| Formula | Case | Functional | Remark | Result |
|---|---|---|---|---|
| α-quartz SiO₂(0001) with 9.7 F per nm², after replacing 1.4 O per nm² by 2 F each | reaction O(surface) + F2(g) → 2 F(surface) + 1/2 O2(g), 1.44 nm² cell | HSE06//r²SCAN+rVV10 | not checked against measurements | coverage-averaged reaction energy, 0 → this coverage -3.85 eV |
| elementary step ZrBr₂(ads) + H(ads) → ZrBr(ads) + HBr(ads) on Si-terminated ZrSi₂(021) with axes c < a < b | - | harmonic transition-state theory on r²SCAN+rVV10//rev-vdW-DF2 | the same calculation in rev-vdW-DF2 missed its lab check on barriers; only an estimate, as no saddle converged | log10 of the forward reaction rate per site in s⁻¹ at unit coverages and 200 °C -10.4; log10 of the forward reaction rate per site in s⁻¹ at unit coverages and 300 °C -6.2; log10 of the forward reaction rate per site in s⁻¹ at unit coverages and 400 °C -3.2; log10 of the backward rate constant in site⁻¹ s⁻¹ at 300 °C and unit coverages 12.8 |
| C on As's site with added H near the interface of Al2O3 on As-terminated In0.5Ga0.5As(001) | 3.8 Å into the In0.5Ga0.5As from interface 1, the upper As-terminated (001) face of In0.5Ga0.5As against Al2O3 | DFT-HSE06 | one site in one model | net spin moment of the cell at charge -2 0.00 Bohr magnetons |
| bare Rh(111) substrate | ordered monolayer of the alkyne C10H18 (R-C≡CH → RCC* + ½ H2, R = octyl), 4.02 molecules per nm², 1 per cell | BEEF-vdW on rev-vdW-DF2 geometries | not checked against measurements | grafting energy per molecule from the vapour onto the ungrafted surface (favourable when negative) -1.95 eV; substrate work function before coating 5.35 eV |
| indium arsenide | Mn atom occupying an In lattice site, charge -1, 5 unpaired electrons, no free-carrier scattering, 1e20 defects/cm³ | HSE06 (partly with r²SCAN force constants) + T-matrix and Boltzmann transport | the same calculation in r2SCAN missed its lab check on dopants that give free carriers; leaves out scattering by the defect's spin or reorientation; the change in the bonds probably reaches beyond the atoms calculated | lattice thermal conductivity κL at 300 K in the mass-only approximation for defect scattering 23.7 W/mK |
| reaction MoF6(g) + 7 Si2Cl6(g) → MoSi2(s) + 21/2 SiCl4(g) + 3/2 SiF4(g) | - | optB88-vdW//rev-vdW-DF2 | this method missed its lab check, putting depositions too far uphill | electronic energy change of the reaction, ΔE -7.35 eV; reaction free energy at 200 °C with each gas at 1 bar -9.47 eV; reaction free energy at 300 °C with each gas at 1 bar -9.85 eV; reaction free energy at 400 °C with each gas at 1 bar -10.22 eV |
| clean β-Si₃N₄(0001) slab | C atom (in C10H29N5Ta; bonded to 2 H and N, and to Si of the surface) of reacted Ta(NMe2)5 (split into C8H23N4Ta (on N and Si), H (on N) and C2H6N (on Si)), coverage 0.67 per nm² | HSE06 ΔSCF on r²SCAN+rVV10 geometries | its lab check passed, but had no case like this; the surface is metastable, as it has a lower form; other products may be lower | C 1s binding energy (referenced to the vacuum level of the adsorbate-free surface, calibrated to one measured line) 290.29 eV |
| the aqueous cleavage of the Si-H bond of Si(SiH3)3-H (a cluster model of silicon) by F⁻ | 2 further explicit waters, etchant at 1 mol/L, associative path | LC-ωPBE-D3(BJ)/SMD//B3LYP-D4 | this method missed its lab check; the change with temperature is unreliable | log₁₀(k_TST/s⁻¹) per bond (80 °C, [etchant] = 1 M) -4.4 |